{"compound": "tetragonal In2 N4 Sn1 Zn1", "space_group": "I-4, #82", "method": "mBJ", "CBM effective mass [m_e]": 0.10}
{"compound": "orthorhombic Cs1 Mg1 P3 Zn3", "space_group": "Pmm2, #25", "method": "HSE06 hybrid DFT", "CBM effective mass [m_e]": 0.26}
{"compound": "rhombohedral Br1 Cs1 I1 K1", "space_group": "R3m, #160", "method": "DFT (PBEsol)", "CBM effective mass [m_e]": 0.35}
{"compound": "rhombohedral Ag1 Li1 S6 Ta2", "space_group": "R3, #146", "method": "DFT (PBEsol)", "CBM effective mass [m_e]": 0.41}
{"compound": "orthorhombic Ge1 La1 N1 O2", "space_group": "Imma, #74", "method": "r2SCAN meta-GGA", "CBM effective mass [m_e]": 0.64}
{"compound": "monoclinic Al1 La1 S1 Se1", "space_group": "Pm, #6", "method": "HISS", "CBM effective mass [m_e]": 0.38}
{"compound": "triclinic Al7 As1 P4 Sb2", "space_group": "P1, #1", "method": "DFT (PBEsol)", "remark": "doubtful", "CBM effective mass [m_e]": 0.31}
{"compound": "hexagonal Ba1 Cd1 O1 Se1", "space_group": "P63mc, #186", "method": "DFT-LDA", "CBM effective mass [m_e]": 0.18}
{"compound": "monoclinic As1 In3 P2", "space_group": "Cm, #8", "method": "TASK", "CBM effective mass [m_e]": 0.08}
{"compound": "orthorhombic Ag1 C4 Ga1 N2 P2", "space_group": "Cmm2, #35", "method": "AM05", "CBM effective mass [m_e]": 1.68}
{"compound": "SbGaSO6", "space_group": "P312", "method": "mTASK", "CBM effective mass [m_e]": 0.59}
{"compound": "trigonal Al2 B1 Ga1 N4", "space_group": "P3m1, #156", "method": "r2SCAN-L", "CBM effective mass [m_e]": 0.32}
{"compound": "rhombohedral Cd1 Mg1 O6 Te1 Zn1", "space_group": "R3, #146", "method": "r2SCAN+D3(BJ)-ATM", "CBM effective mass [m_e]": 0.29}
{"compound": "monoclinic Bi4 S1 Se1 Te4", "space_group": "Cm, #8", "method": "PBEsol+D3(BJ)", "CBM effective mass [m_e]": 0.10}
{"compound": "trigonal Au1 S2 Sc1", "space_group": "P3m1, #156", "method": "r2SCAN meta-GGA", "CBM effective mass [m_e]": 0.85}
{"compound": "trigonal Ba1 O6 Te1 W1", "space_group": "P3, #143", "method": "r2SCAN meta-GGA", "CBM effective mass [m_e]": 1.21}
{"compound": "RbCsS", "space_group": "F-43m", "method": "r2SCAN meta-GGA", "CBM effective mass [m_e]": 0.36}
{"compound": "CuNCO", "space_group": "Cmcm", "method": "PBEsol+D3(BJ)", "CBM effective mass [m_e]": 0.57}
{"compound": "orthorhombic As6 B1 Ga3 In2", "space_group": "Pmm2, #25", "method": "HSE06 hybrid DFT", "CBM effective mass [m_e]": 0.07}
{"compound": "Zn2HfO4", "space_group": "Cmmm", "method": "DFT (PBEsol)", "CBM effective mass [m_e]": 0.30}
{"compound": "Pb4SeS2Te", "space_group": "Pmmm", "method": "r2SCAN meta-GGA", "remark": "doubtful", "CBM effective mass [m_e]": 0.18}
{"compound": "Al3P2As", "space_group": "P3m1", "method": "MS2", "CBM effective mass [m_e]": 0.33}
{"compound": "EuAgTeF", "space_group": "P4/nmm", "method": "r2SCAN meta-GGA", "CBM effective mass [m_e]": 0.23}
{"compound": "trigonal Hg1 Pt1 S2", "space_group": "P3m1, #156", "method": "SCAN+rVV10", "CBM effective mass [m_e]": 0.33}
{"compound": "tetragonal Cu6 Ta1 Te8 V1", "space_group": "P-4m2, #115", "method": "LDA+U", "CBM effective mass [m_e]": 1.68}
{"compound": "tetragonal As2 Ca2 Cs1 Rb1", "space_group": "P4mm, #99", "method": "r2SCAN+SOC", "CBM effective mass [m_e]": 0.25}
{"compound": "orthorhombic Ba1 Cl2 O4 Sb2 Sr1", "space_group": "Amm2, #38", "method": "r2SCAN+D3(BJ)-ATM", "CBM effective mass [m_e]": 0.77}
{"compound": "Tl3CO3F", "space_group": "P63/m", "method": "r2SCAN meta-GGA", "CBM effective mass [m_e]": 0.82}
{"compound": "orthorhombic Ge1 Li2 S3", "space_group": "Imm2, #44", "method": "BLYP", "remark": "doubtful", "CBM effective mass [m_e]": 0.47}
{"compound": "rhombohedral Cs1 Lu1 O2", "space_group": "R-3m, #166", "method": "r2SCAN meta-GGA", "CBM effective mass [m_e]": 0.45}
{"compound": "orthorhombic Ba4 Br5 P1", "space_group": "Immm, #71", "method": "EV93", "CBM effective mass [m_e]": 0.59}
{"compound": "monoclinic Co1 K2 O4 Y1", "space_group": "Pm, #6", "method": "r2SCAN meta-GGA", "remark": "doubtful", "CBM effective mass [m_e]": 8.78}